Calculated properties

compound; case; theory; remark; lg of the uptake rate on surface-oxidised TiN relative to that on SiO2, at 150 °C; lg of the uptake rate on surface-oxidised TiN relative to that on SiO2, at 250 °C; lg of the uptake rate on surface-oxidised TiN relative to that on SiO2, at 350 °C
TiN(111), with a full layer of O in the places of the next N, and H on one O in three versus amorphous SiO2 with 4.1 OH per nm²; initial uptake of tetrakis(dimethylamido)zirconium with no inhibitor, precursor at 10 Pa; transition-state theory on optB88-vdW//r2SCAN+rVV10 (no better than guessing on published processes); "r2SCAN+rVV10 missed its lab check on sticking probabilities; first steps on ideal surfaces, not a film's selectivity; one patch of a glass that a learned potential made; the slab has a lower form; this approach missed its lab check on selectivity; uptake on SiO2 may be too high; uptake on oxidised TiN is rough"; 0.0; 0.0; 0.0